Calculated properties

Q: What does HSE06 + SOC give for positive charge carriers (holes) in RbAu3Se2 (rubidium gold selenide) [P-3m1]?
A: The (S²σ/τ)_max at T = 300 K is 6.1 ×10¹⁰ W/(m K² s), the (S²σ/τ)_max at T = 600 K is 18 ×10¹⁰ W/(m K² s) and the (S²σ/τ)_max at T = 900 K is 33 ×10¹⁰ W/(m K² s).

Q: What does r²SCAN + SOC give for holes in Ga2TeSe4 [I4/m]?
A: The (S²σ/τ)_max at T = 300 K is 11 ×10¹⁰ W/(m K² s), the (S²σ/τ)_max at T = 600 K is 33 ×10¹⁰ W/(m K² s) and the (S²σ/τ)_max at T = 900 K is 47 ×10¹⁰ W/(m K² s).

Task: estimate the r²SCAN + SOC result for holes in MgSiAsP [Cc].
Answer: (S²σ/τ)_max at T = 300 K subject to abs(S) ≥ 100 μV/K 28 ×10¹⁰ W/(m K² s)

Task: estimate the r²SCAN + SOC result for positive charge carriers (holes) in Ag2SnTe2Se [Cmc21] (remark: The undoped crystal's own electrons and holes change the coefficient by 10 μV/K or more up to 10¹⁹ per cm³ at 300 K, up to 10²⁰ at 600 K and up to 10²⁰ at 900 K, and the second set's often at heavier doping and lower temperature too. Those values, of which some even have their sign reversed, hang on the gap, and on giving electrons and holes the same relaxation time. r2SCAN usually makes a gap too narrow. HSE06 gives these bands a gap of 0.37 eV).
Answer: (S²σ/τ)_max at T = 300 K 7.8 ×10¹⁰ W/(m K² s), (S²σ/τ)_max at T = 600 K 17 ×10¹⁰ W/(m K² s) and (S²σ/τ)_max at T = 900 K 23 ×10¹⁰ W/(m K² s)

Task: estimate the HSE06 + SOC result for positive charge carriers (holes) in Ag2HgSiSe3S [Cm].
Answer: (S²σ/τ)_max at T = 300 K 9.1 ×10¹⁰ W/(m K² s), (S²σ/τ)_max at T = 600 K 26 ×10¹⁰ W/(m K² s) and (S²σ/τ)_max at T = 900 K 42 ×10¹⁰ W/(m K² s)

Q: What does HSE06 + SOC give for n-type conduction in Ba2Ta6O15(TeO3)2 [C2/m]?
A: The (S²σ/τ)_max at T = 300 K is 16 ×10¹⁰ W/(m K² s), the (S²σ/τ)_max at T = 600 K is 37 ×10¹⁰ W/(m K² s) and the (S²σ/τ)_max at T = 900 K is 52 ×10¹⁰ W/(m K² s).

Q: What does HSE06 + SOC give for n-type conduction in La2GaAlO6 (lanthanum gallium aluminum oxide) [C2/m]?
A: The (S²σ/τ)_max at T = 900 K subject to abs(S) ≥ 100 μV/K is 15 ×10¹⁰ W/(m K² s).

Q: What does HSE06 + SOC give for n-type conduction in Cu2HgSnTe3Se [Cm]?
A: The (S²σ/τ)_max at T = 300 K subject to abs(S) ≥ 100 μV/K is 2.1 ×10¹⁰ W/(m K² s), the (S²σ/τ)_max at T = 600 K subject to abs(S) ≥ 100 μV/K is 6.6 ×10¹⁰ W/(m K² s) and the (S²σ/τ)_max at T = 900 K subject to abs(S) ≥ 100 μV/K is 16 ×10¹⁰ W/(m K² s).